{"compound": "lanthanum(III) sulfide", "space_group": "No. 12", "method": "DFT-r2SCAN", "remark": "without LO-TO splitting", "highest zone-center phonon frequency [cm⁻¹]": 268}
{"compound": "SrMoSe4", "space_group": "I41/a", "method": "r²SCAN+D3(BJ)-ATM", "remark": "without LO-TO splitting", "highest zone-center phonon frequency [cm⁻¹]": 355}
{"compound": "BaHfN2", "space_group": "I-42d", "method": "DFT-r2SCAN", "remark": "without LO-TO splitting", "highest zone-center phonon frequency [cm⁻¹]": 818}
{"compound": "InGaPSb", "space_group": "No. 156", "method": "SevenNet-l3i5 (machine-learned potential)", "remark": "without LO-TO splitting", "highest zone-center phonon frequency [cm⁻¹]": 330}
{"compound": "NbSiBi", "space_group": "No. 129", "method": "optB88-vdW", "remark": "without LO-TO splitting", "highest zone-center phonon frequency [cm⁻¹]": 346}
{"compound": "ordered Sn₀.₇₅Si₀.₂₅O₂", "space_group": "No. 12", "method": "DFT-r2SCAN", "remark": "without LO-TO splitting", "highest zone-center phonon frequency [cm⁻¹]": 806}
{"compound": "Rb₂NaInF₆", "space_group": "No. 87", "system": "under biaxial strain of +3.6% in the (110) plane, other dimensions fixed", "method": "DFT-r2SCAN", "remark": "doubtful; without LO-TO splitting", "highest zone-center phonon frequency [cm⁻¹]": 488}
{"compound": "ordered Sc₀.₅In₀.₅N", "space_group": "No. 59", "method": "DFT-r2SCAN", "remark": "without LO-TO splitting", "highest zone-center phonon frequency [cm⁻¹]": 583}